{"formula": "P diffusing outward at the Mo/Si-terminated (110) surface of MoSi2 in its tetragonal form", "case": "P coverage 1.9 nm⁻², outward, lowest-energy site at 2.15–4.3 Å depth → lowest-energy surface site", "xc": "RPBE on rescaled rev-vdW-DF2 geometries", "remark": "not checked against measurements; metastable, as a structure with a displaced host atom lies over 1 eV lower; a lower route may have been missed; the saddle leads to a state with a displaced host atom; not the effective barrier, as the route passes a lower minimum that would trap the atom", "ETS − EIS without zero-point energy [eV]": 0.09}
{"formula": "outward diffusive transport of O at the mixed Co–Si termination of CoSi2(110)", "case": "9.9 O/nm² adlayer (8 per cell), initial state: weakest-bound atom at its most stable site up to 2.15 Å deep, final state: at its most stable surface site, others adsorbed throughout", "xc": "BEEF-vdW on rescaled rev-vdW-DF2 geometries", "remark": "not checked against measurements; metastable, as a structure with a displaced host atom lies lower; a lower minimum on the inner side makes the barrier from there higher; the saddle leads to a state with a displaced host atom; not the effective barrier, as the route passes a lower minimum that would trap the atom", "ETS − EIS without zero-point energy [eV]": 0.90}
{"formula": "inward migration of nitrogen at the stepped (10-15) surface of ruthenium", "case": "most weakly bound atom of a 4.9 atoms/nm² N adlayer (5 per cell), the rest remaining adsorbed, from its most stable subsurface site within 2.15 Å of the surface to its most stable site at a depth of 2.15–4.3 Å", "xc": "BEEF-vdW on rescaled rev-vdW-DF2 geometries", "remark": "not checked against measurements; not the effective barrier, as the route passes a lower minimum that would trap the atom", "ETS − EIS without zero-point energy [eV]": 2.29}
{"formula": "C diffusion into the Ni/Si-terminated NiSi(111) surface", "case": "cell axes with b < a < c, 1.3 C/nm², from the most stable site within the top 2.15 Å to the most stable site 2.15–4.3 Å below the surface", "xc": "RPBE on rescaled rev-vdW-DF2 geometries", "remark": "not checked against measurements; a host atom moved far off its site; not the effective barrier, as the route passes a lower minimum that would trap the atom", "ETS − EIS without zero-point energy [eV]": 1.18}
{"formula": "outward diffusion of N at the Ir(100) surface", "case": "1.7 N atoms/nm², from its most stable site up to 2.15 Å deep to that on the surface", "xc": "rev-vdW-DF2", "remark": "not checked against measurements; the real surface reconstructs, unlike this one; not the effective barrier, as the route passes a lower minimum that would trap the atom", "ETS − EIS without zero-point energy [eV]": 0.31}
{"formula": "outward diffusion of O at the Al-terminated RuAl(100) surface", "case": "the most weakly bound atom of an adsorbed layer of 5.6 O atoms/nm² (4 per cell), with the others left on the surface, from its most stable site 2.15 to 4.3 Å deep to that up to 2.15 Å deep", "xc": "BEEF-vdW on rescaled rev-vdW-DF2 geometries", "remark": "not checked against measurements; the saddle leads to a state with another adatom moved; not the effective barrier, as the route passes a lower minimum that would trap the atom", "ETS − EIS without zero-point energy [eV]": 1.37}
{"formula": "outward diffusion of P at the Si-terminated TaSi2(10-12) surface", "case": "1.0 P atoms/nm², from its most stable site 2.15 to 4.3 Å deep to that up to 2.15 Å deep", "xc": "r2SCAN+rVV10 on rescaled rev-vdW-DF2 geometries", "remark": "not checked against measurements; metastable, as a structure with a displaced host atom lies over 1 eV lower; a lower route may have been missed; the saddle leads to a state with a displaced host atom; not the effective barrier, as the route passes a lower minimum that would trap the atom", "ETS − EIS without zero-point energy [eV]": 0.23}